Simulation summary

## amorphous InGaZnO4 generated with a cooling rate of 270 K/ps, In atom (with a share of the trapped electrons; neighbours O at 2.05, 2.13 and 2.18 Å; nearest metal In at 2.80 Å; 4.16 Å from the defect) at an O vacancy holding one H (charge -1; as H on metal; the missing O was bonded to 2 In and 2 Ga; nearest metals Ga at 1.8 Å, Ga at 2.3 Å, In at 2.5 Å, Zn at 3.4 Å and In at 3.5 Å)
LAK on r2SCAN geometries results
remark: such values missed their lab check, which had only other elements; a learned potential made the glass; the structure isn't a minimum in HSE06; it may ionize in a larger cell; metals trap two of the electrons, and in HSE06 such forms are almost never as stable as charge +1; includes a lasting rearrangement of the glass
quadrupole coupling C_Q of ¹¹⁵In: 302 MHz
field-gradient asymmetry η: 0.69

## a-InGaZnO (In:Ga:Zn = 5:1:3), In atom (bonded to 5 O; to 4 O without the defect; 3.47 Å from the defect) at an O vacancy (charge +2; the missing O was bonded to 1 Ga and 2 Zn; nearest metals Zn at 2.4 Å, Ga at 2.5 Å, Zn at 2.7 Å, Zn at 3.0 Å and Zn at 3.4 Å)
DFT (r2SCAN) results
remark: such values missed their lab check, which had only other elements; a learned potential made the glass; includes a lasting rearrangement of the glass; the sign means little, as η is near 1
quadrupole coupling C_Q of ¹¹⁵In: -256 MHz
field-gradient asymmetry η: 0.94

## a-InGaZnO (In:Ga:Zn = 1:3:2), In atom (bonded to 5 O; to 6 O without the defect; 2.22 Å from the defect) at an O vacancy (charge +2; the missing O was bonded to 2 In and 1 Zn; nearest metals In at 2.2 Å, In at 2.5 Å, Zn at 2.7 Å, Ga at 3.4 Å and Ga at 3.5 Å)
HSE06 on r2SCAN geometries results
remark: such values missed their lab check, which had only other elements; a learned potential made the glass; includes a lasting rearrangement of the glass
quadrupole coupling C_Q of ¹¹⁵In: 213 MHz

## a-InGaZnO (In:Ga:Zn = 5:1:6), In atom (bonded to 5 O and 1 H; to 5 O without the defect; 2.02 Å from the defect) at an O vacancy holding two H (charge 0; as two H on metals; the missing O was bonded to 3 In; nearest metals In at 2.0 Å, In at 2.4 Å, In at 2.5 Å, In at 2.6 Å and In at 3.1 Å)
DFT (r2SCAN) results
remark: such values missed their lab check, which had only other elements; a learned potential made the glass; includes a lasting rearrangement of the glass
quadrupole coupling C_Q of ¹¹⁵In: -110 MHz
field-gradient asymmetry η: 0.40

## In2O3 in the amorphous state, In atom (bonded to 6 O; 2.84 Å from the defect) at interstitial H (charge -1; as H on metal; nearest metals In at 1.9 Å, In at 2.0 Å, In at 2.8 Å, In at 2.8 Å and In at 3.1 Å)
LAK on r2SCAN geometries results
remark: such values missed their lab check, which had only other elements; a learned potential made the glass; usually not the lowest form at this charge; includes a lasting rearrangement of the glass
quadrupole coupling C_Q of ¹¹⁵In: 307 MHz

## non-crystalline In-Ga oxide of metal composition In:Ga = 3:1, In atom (bonded to 6 O; 3.95 Å from the defect) at an O vacancy (charge +2; the missing O was bonded to 3 In; nearest metals In at 2.3 Å, In at 2.4 Å, In at 2.5 Å, In at 2.8 Å and Ga at 3.7 Å)
HSE06 on r2SCAN geometries results
remark: such values missed their lab check, which had only other elements; a learned potential made the glass; the sign means little, as η is near 1
quadrupole coupling C_Q of ¹¹⁵In: -109 MHz

## non-crystalline In-Zn oxide of metal composition In:Zn = 5:1, In atom (bonded to 5 O at 2.05 to 2.18 Å), pristine structure from quench run 2
LAK on r2SCAN geometries results
remark: such values missed their lab check, which had only other elements; a learned potential made the glass
quadrupole coupling C_Q of ¹¹⁵In: 189 MHz

## a-InGaZnO (In:Ga:Zn = 3:1:1), In atom (bonded to 5 O; to 6 O without the defect; 2.52 Å from the defect) at an O vacancy (charge 0; the missing O was bonded to 2 In, 1 Ga and 1 Zn; nearest metals In at 1.4 Å, Ga at 1.7 Å, Zn at 2.5 Å, In at 2.5 Å and In at 3.7 Å)
HSE06 on r2SCAN geometries results
remark: such values missed their lab check, which had only other elements; a learned potential made the glass
quadrupole coupling C_Q of ¹¹⁵In: -106 MHz